DFT results

LiAgCuBr4 in Imma | r2SCAN+U+rVV10 | shortest Cu–Br bond length 2.43 angstrom | shortest Li–Br bond length 2.54 angstrom | shortest Ag–Br bond length 2.63 angstrom
AgPd₂Se₄ in Fd3̄m | r2SCAN meta-GGA | reflectance at 450 nm 52 % | reflectance at 550 nm 48 % | reflectance at 633 nm 53 % | reflectance at 650 nm 52 %
Au₃LaNi₂ in Imm2 | r2SCAN meta-GGA | Ni quadrupolar coupling magnitude 5.12 MHz | position of the highest-frequency peak in the nickel NQR spectrum 2.61 MHz
AlPt₂SbTi₂ in I4̄2d | r2SCAN shifted to the HSE06 gap | n(0) 4.03 | ion-clamped dielectric constant 16.2 | RI at 589 nm 5.61 | Δn(λ → ∞) 0.011 | birefringence (λ = 589 nm) 0.130 | optical absorption edge at 1 μm⁻¹ (direct transitions only) 1.70 eV
O₅Rb₈ in C2/m | r2SCAN+rVV10 | D(E_F) 0.63 per eV per atom
BaCaGaIn in F4̄3m | r2SCAN meta-GGA | D(E_F) 0.43 per eV per atom
Ge₃Ni₄SiY₂ in P4̄m2 | r2SCAN meta-GGA | G-modulus 61.1 GPa | modulus of elasticity 160 GPa | Poisson ratio (ν) 0.31 | density 7.08 g/cm3 | bulk modulus 138 GPa | universal anisotropy index (5G_V/G_R + K_V/K_R − 6) 0.42
MgPdPt₆ in P4/mmm | r2SCAN meta-GGA | mean Mg Bader volume 4.8 Å³ | mean Pd Bader volume 13.6 Å³ | mean Pt Bader volume 17.1 Å³
6H-F₃NiTl | r2SCAN+U | per-atom electron population of the occupied Tl(6s) states 1.9 | barycentre of the filled part of the Tl 6s band referenced to the valence band edge E_v -1.81 eV | per-atom electron population of the occupied Tl(6p) states 0.5 | barycentre of the filled part of the Tl 6p band referenced to the valence band edge E_v -3.45 eV | per-atom electron population of the occupied Ni(3d) states 8.1 | barycentre of the filled part of the Ni 3d band referenced to the valence band edge E_v -2.22 eV
Cr2Rh9Zn in P4/mmm | r2SCAN meta-GGA | ρ × λ (worst axis) 15.6 ×10⁻¹⁶ Ω m²
Ag₃AuIn₃O₈ in P1̄ | r2SCAN meta-GGA | C11 183 GPa | C12 61.7 GPa | C13 63.1 GPa | C22 156 GPa | C23 61.8 GPa | C33 223 GPa
AsIrKO₆ in P312 | r2SCAN meta-GGA | splitting between the top valence band and the next same-spin band 0.14 eV
NbO₆Sr₂Ti in C2/m | r2SCAN+U | theoretical band-gap energy 0.0 eV
MoTa₆W₅ in Immm | r2SCAN meta-GGA | ρ × λ (worst axis) 7.46 ×10⁻¹⁶ Ω m²
Br₃CsRbTl in P2₁/m | r2SCAN+rVV10 | valence-band hole effective mass at an angle of 9° to a 3.1 m_0 | m_h* (∥ b) 7.5 m_0 | m_h at 9° to the (001) plane normal 11 m_0
CoFe₄ in I4/m | r2SCAN + spin-orbit coupling | magnetocrystalline anisotropy coefficient 0.28 MJ/m³ | E_MCA 0.020 meV per magnetic atom | anisotropy field 0.28 T | hardness parameter κ 0.24 | upper bound on (BH)_max 501 kJ/m³ | spin magnetization 2.52 T